{"compound": "Ra2P2S6", "space_group": "#2", "system": "no spin", "method": "r²SCAN+rVV10", "mass density [g cm⁻³]": 4.51, "cohesive energy of the solid [eV atom⁻¹]": 4.26}
{"compound": "MgMnMo2O8 (magnesium manganese molybdenum oxide)", "space_group": "#12", "method": "r²SCAN+U", "mass density [g cm⁻³]": 4.06, "signed distance to the hull of all other phases (positive above) [meV per atom]": 14}
{"compound": "Ba3Sn(PF6)8", "space_group": "Amm2", "method": "HSE06+D3", "mass density [g cm⁻³]": 3.11, "signed distance to the hull of all other phases (positive above) [meV per atom]": 23}
{"compound": "InAl3P4", "space_group": "Pmc21", "method": "r2SCAN", "mass density [g cm⁻³]": 3.06, "signed distance to the hull of all other phases (positive above) [meV per atom]": 5, "cohesive energy of the solid [eV atom⁻¹]": 3.99}
{"compound": "ThMg35B72 (thorium magnesium boride)", "space_group": "#191", "method": "r2SCAN", "mass density [g cm⁻³]": 2.95, "signed distance to the hull of all other phases (positive above) [meV per atom]": 23, "cohesive energy of the solid [eV atom⁻¹]": 4.92, "DOS at EF [per eV per atom]": 0.23}
{"compound": "InHf2ZrS6 (indium hafnium zirconium sulfide)", "space_group": "#8", "method": "r²SCAN+rVV10", "mass density [g cm⁻³]": 5.36, "signed distance to the hull of all other phases (positive above) [meV per atom]": 30, "cohesive energy of the solid [eV atom⁻¹]": 5.64, "DOS at EF [per eV per atom]": 0.32}
{"compound": "Ti35N36 (titanium nitride)", "space_group": "#10", "method": "r2SCAN", "mass density [g cm⁻³]": 5.33, "signed distance to the hull of all other phases (positive above) [meV per atom]": 2, "cohesive energy of the solid [eV atom⁻¹]": 6.66, "DOS at EF [per eV per atom]": 0.39}
{"compound": "Ta2Te2O11", "space_group": "#62", "method": "r2SCAN", "mass density [g cm⁻³]": 7.42, "signed distance to the hull of all other phases (positive above) [meV per atom]": 8, "cohesive energy of the solid [eV atom⁻¹]": 5.38}
{"compound": "V2MgRb2Cs4O8Te", "space_group": "#164", "method": "r2SCAN", "mass density [g cm⁻³]": 3.79, "cohesive energy of the solid [eV atom⁻¹]": 4.54}
{"compound": "Cs2ZnTe2", "space_group": "Pccm", "method": "r²SCAN+rVV10", "mass density [g cm⁻³]": 4.66, "signed distance to the hull of all other phases (positive above) [meV per atom]": 10, "cohesive energy of the solid [eV atom⁻¹]": 2.72}
{"compound": "MnP-type palladium monosilicide", "method": "r²SCAN+rVV10", "mass density [g cm⁻³]": 7.63, "signed distance to the hull of all other phases (positive above) [meV per atom]": 2, "cohesive energy of the solid [eV atom⁻¹]": 5.15, "DOS at EF [per eV per atom]": 0.25, "measured": "density = 7.69 g/cm³"}
{"compound": "Ba3Y2Hf2Si16N28", "space_group": "P3m1", "method": "r2SCAN", "mass density [g cm⁻³]": 4.93, "signed distance to the hull of all other phases (positive above) [meV per atom]": 37, "cohesive energy of the solid [eV atom⁻¹]": 6.04}
{"compound": "Zn2PCl", "space_group": "#122", "method": "r2SCAN", "mass density [g cm⁻³]": 3.74, "signed distance to the hull of all other phases (positive above) [meV per atom]": 19, "cohesive energy of the solid [eV atom⁻¹]": 2.58}
{"compound": "Li5Si2 (lithium silicide)", "space_group": "#166", "method": "r²SCAN+rVV10", "mass density [g cm⁻³]": 1.52, "signed distance to the hull of all other phases (positive above) [meV per atom]": -7, "cohesive energy of the solid [eV atom⁻¹]": 2.82, "DOS at EF [per eV per atom]": 0.14}
{"compound": "intermetallic Fe4GaBi", "space_group": "#189", "method": "r2SCAN", "mass density [g cm⁻³]": 8.36, "signed distance to the hull of all other phases (positive above) [meV per atom]": 210, "cohesive energy of the solid [eV atom⁻¹]": 3.84, "DOS at EF [per eV per atom]": 0.52}
{"compound": "MgBe2F6 (magnesium beryllium fluoride)", "space_group": "#15", "method": "r2SCAN", "mass density [g cm⁻³]": 2.33, "signed distance to the hull of all other phases (positive above) [meV per atom]": 60, "cohesive energy of the solid [eV atom⁻¹]": 5.17}
{"compound": "ZnBeScPO4F4", "space_group": "#119", "method": "r2SCAN", "mass density [g cm⁻³]": 3.93, "signed distance to the hull of all other phases (positive above) [meV per atom]": 56, "cohesive energy of the solid [eV atom⁻¹]": 5.37}
{"compound": "Hf8AuC4SeBr7", "space_group": "#156", "method": "PBEsol", "mass density [g cm⁻³]": 8.96, "signed distance to the hull of all other phases (positive above) [meV per atom]": 121, "DOS at EF [per eV per atom]": 0.23}
{"compound": "rankinite (tricalcium disilicate)", "method": "r2SCAN", "mass density [g cm⁻³]": 2.98, "signed distance to the hull of all other phases (positive above) [meV per atom]": 5, "cohesive energy of the solid [eV atom⁻¹]": 6.26, "measured": "density = 2.988 g/cm³ (298 K)"}
{"compound": "MnFeNi4Rh2", "space_group": "P4mm", "method": "r2SCAN", "mass density [g cm⁻³]": 9.41, "signed distance to the hull of all other phases (positive above) [meV per atom]": 93, "cohesive energy of the solid [eV atom⁻¹]": 4.76, "DOS at EF [per eV per atom]": 0.67}
{"compound": "BeV2O6 (beryllium vanadium oxide)", "space_group": "#15", "method": "r²SCAN+U", "mass density [g cm⁻³]": 2.53, "signed distance to the hull of all other phases (positive above) [meV per atom]": 9}
{"compound": "Al7O9 (aluminum oxide)", "space_group": "#12", "method": "r2SCAN", "mass density [g cm⁻³]": 3.34, "signed distance to the hull of all other phases (positive above) [meV per atom]": 128, "cohesive energy of the solid [eV atom⁻¹]": 6.14, "DOS at EF [per eV per atom]": 0.04}
{"compound": "CuPt-ordered In0.5Ga0.5As", "space_group": "#160", "method": "r2SCAN", "mass density [g cm⁻³]": 5.42, "signed distance to the hull of all other phases (positive above) [meV per atom]": 34, "cohesive energy of the solid [eV atom⁻¹]": 3.13}
{"compound": "Ti2SiSe2", "space_group": "#164", "method": "r2SCAN", "mass density [g cm⁻³]": 4.54, "signed distance to the hull of all other phases (positive above) [meV per atom]": 176, "cohesive energy of the solid [eV atom⁻¹]": 4.76, "DOS at EF [per eV per atom]": 0.30}
{"compound": "Ti7O13", "space_group": "P-1", "method": "r²SCAN+U", "mass density [g cm⁻³]": 4.23, "signed distance to the hull of all other phases (positive above) [meV per atom]": 3}
{"compound": "AgNbO3", "space_group": "R3c", "method": "r2SCAN", "mass density [g cm⁻³]": 6.73, "signed distance to the hull of all other phases (positive above) [meV per atom]": 15, "cohesive energy of the solid [eV atom⁻¹]": 5.64, "measured": "AgNbO3 (phase not stated): density = 6.8 g/cm³ (theoretical (X-ray) density)"}
{"compound": "intermetallic Ta5PtZn2", "space_group": "#115", "method": "r2SCAN", "mass density [g cm⁻³]": 15.44, "signed distance to the hull of all other phases (positive above) [meV per atom]": 161, "cohesive energy of the solid [eV atom⁻¹]": 6.20, "DOS at EF [per eV per atom]": 0.62}
{"compound": "GaNi14Co2Lu5Ca5Si3", "space_group": "#2", "method": "r2SCAN", "mass density [g cm⁻³]": 7.95, "signed distance to the hull of all other phases (positive above) [meV per atom]": 89, "cohesive energy of the solid [eV atom⁻¹]": 4.51, "DOS at EF [per eV per atom]": 0.57}
{"compound": "LiLa7Ni8O32", "space_group": "#1", "method": "HSE06", "mass density [g cm⁻³]": 5.20, "signed distance to the hull of all other phases (positive above) [meV per atom]": 231}
{"compound": "SnCdAg2Se2S2", "space_group": "#5", "method": "r²SCAN+rVV10", "mass density [g cm⁻³]": 5.39, "signed distance to the hull of all other phases (positive above) [meV per atom]": 16, "cohesive energy of the solid [eV atom⁻¹]": 3.25}
{"compound": "CsSeS", "space_group": "#2", "method": "r²SCAN+rVV10", "mass density [g cm⁻³]": 3.84, "signed distance to the hull of all other phases (positive above) [meV per atom]": 49, "cohesive energy of the solid [eV atom⁻¹]": 3.01}
{"compound": "intermetallic W10FeAl", "space_group": "#156", "method": "r2SCAN", "mass density [g cm⁻³]": 17.14, "signed distance to the hull of all other phases (positive above) [meV per atom]": 91, "cohesive energy of the solid [eV atom⁻¹]": 7.28, "DOS at EF [per eV per atom]": 0.43}